- PbCO2Cl(110) surface [C2/m, no. 12], 8.3 Å film: DFT-PBEsol CBM depth below vacuum 3.6 eV
- InGa5Sb3As3 [Pmm2, no. 25]: DFT-PBEsol calculated electronic band gap 0.0 eV
- CsCaSbCl6 [P312, no. 149]: optPBE-vdW (remark: doubtful: it includes the strain energy of another functional's geometry) formation energy -1.9 eV/atom
- BaPtZn [P63/mmc, no. 194], neutral V(Ba) (site 2 of 2), 36-atom cell: DFT-r2SCAN density of states within about 0.4 eV of the Fermi energy 0.330 states/eV per atom